First-principles data

Q: What does DFT-PBE give for PtIrGeSi (Pm) ((001) in-plane biaxial strain of -3%)?
A: The volume is 15.2 Å³ per atom.

Task: estimate the DFT-PBE result for GaInSc2N4 (Pmm2) ((001) in-plane biaxial strain of -0.5%).
Answer: longest distance from Ga to its first shell of neighbours 2.266 Å and strain normal to the (001) plane 0.278 %

Task: estimate the PET-OMat-S (machine-learned potential) result for SnPb2Se3 (I4/mmm) (2 GPa).
Answer: volume 28.2 Å³ per atom

Q: What does DFT-PBE give for L12 Zn3Mn (same cell size and shape as TiZn3)?
A: The density of states within about 0.2 eV of the Fermi level is 0.612 states/eV per atom, the mean Fermi velocity is 5.298 10⁵ m/s, the spin polarisation near the Fermi level is -43.36 % and the largest spin moment on one atom is 3.157 μB.
When unstrained Zn3Mn (α) is measured, the ordered moment is 2.5 μB (for Mn, neutron diffraction).

Task: estimate the DFT-PBEsol result for Pd2YSi2 (I4/mmm).
Answer: bulk modulus 145 GPa

Q: What does DFT-PBE give for Ta2SrNaO6 (Cmmm)?
A: The density of states within about 0.2 eV of the Fermi level is 0.176 states/eV per atom.

Q: What does DFT-PBE give for Ir3PdGeSi (Pmma)?
A: The density of states within about 0.4 eV of the Fermi level is 0.566 states/eV per atom.

Task: estimate the DFT (LDA) result for PtNiSi (F-43m).
Answer: volume 13.9 Å³ per atom

Task: estimate the rev-vdW-DF2 result for Ge4SSe2Te (Pm) (+1% [010] uniaxial strain) (remark: doubtful).
Answer: electron effective mass 0.22 electron masses

Task: estimate the DFT-PBE result for an isolated sheet of Fe2AsCl (+1.6% uniaxial strain along the shortest lattice vector).
Answer: density of states within about 0.2 eV of the Fermi level 0.431 states/eV per atom, spin polarisation near the Fermi level 47.98 % and largest spin moment on one atom 2.380 μB

Task: estimate the DFT-PBE result for Ru4GeSn (P-6m2).
Answer: theoretical band gap 0.00 eV

Task: estimate the SevenNet-0 (machine-learned potential) result for Al5P4As (I-4m2).
Answer: elastic constant C44 41.33 GPa, Poisson's ratio (Hill average) 0.328, Vickers hardness (empirical estimate) 4.956 GPa, longitudinal speed of sound in a polycrystal 7.016 km/s, transverse speed of sound in a polycrystal 3.551 km/s and elastic Debye temperature 427.6 K